## K₅CuO₂Te (P4/mmm, tetragonal)
r2SCAN+rVV10 results
magnetic moment: 0.00 μ_B/atom

## NaNi₃AlO₅ (P2₁/m, monoclinic)
r²SCAN results
magnetic moment: 0.00 μ_B/atom

## CsFe₃(SeO₃)₂F₆ (P3̄m1, trigonal)
r2SCAN+U results
remark: the magnetic order is undecided
magnetic moment: 0.28 μ_B/atom

## ordered Mg₀.₅Zn₀.₅Te (Pmc2₁, orthorhombic)
HSEsol results
magnetic moment: 0.00 μ_B/atom

## SrHg₃ (P6₃/mmc, hexagonal)
r²SCAN results
magnetic moment: 0.00 μ_B/atom

## CaOsBH (P4/nmm, tetragonal)
r²SCAN results
magnetic moment: 0.00 μ_B/atom

## Ag2GeTe3 (Cc)
r2SCAN+rVV10 results
magnetic moment: 0.00 μ_B/atom

## KBa₂MnTe₄Br (I4/mcm, tetragonal)
GGA-PBE results
magnetic moment: 0.00 μ_B/atom

## NaCuZrSe₃ (Pnma, orthorhombic)
r²SCAN results
magnetic moment: 0.00 μ_B/atom

## Pb2MgTeO6 (Fm-3m)
r2SCANh results
magnetic moment: 0.00 μ_B/atom

## YRhGe₃ (I4mm, tetragonal)
r²SCAN results
magnetic moment: 0.00 μ_B/atom

## NaFeCl₄ (Cmc2₁, orthorhombic)
r2SCAN+U+rVV10 results
magnetic moment: 0.00 μ_B/atom

## Ba₂TiSnO₆ (Fm3̄m, cubic)
HSEsol results
magnetic moment: 0.00 μ_B/atom

## Li₅SmZn₂ (P4/mmm, tetragonal)
r²SCAN results
remark: 4f moments left out
magnetic moment: 0.00 μ_B/atom

## Li₂CuNi₂O₅ (Cm, monoclinic)
r²SCAN results
magnetic moment: 0.00 μ_B/atom

## Cs₄TlBr₅ (C2/m, monoclinic)
r2SCAN+rVV10 results
magnetic moment: 0.00 μ_B/atom

## Co₃O₃(OH) (Pm, monoclinic)
r2SCAN+U results
remark: the magnetic order is undecided
magnetic moment: 0.25 μ_B/atom

## Sr₄Pt₃Ge₅ (R3, rhombohedral)
r²SCAN results
magnetic moment: 0.00 μ_B/atom

## Li₂CoFe₃O₆ (C2, monoclinic)
r2SCAN+U results
magnetic moment: 0.58 μ_B/atom

## Tl₂SrO₂F₄ (Ccce, orthorhombic)
GGA-PBE results
magnetic moment: 0.00 μ_B/atom

## CrCoSiP (P21)
r²SCAN results
magnetic moment: 0.00 μ_B/atom

## Pd₆Bi₃Sb (Pmm2, orthorhombic)
r²SCAN results
magnetic moment: 0.00 μ_B/atom

## Sc₂Ni₆B (Fm3̄m, cubic)
r²SCAN results
magnetic moment: 0.09 μ_B/atom

## Cs2ScInI6 (Fm-3m)
r2SCAN+rVV10 results
magnetic moment: 0.00 μ_B/atom